DFT (LDA) predicts that a free-standing 2D crystal of cobalt dibromide has a net magnetization of 1.0 μ_B/atom.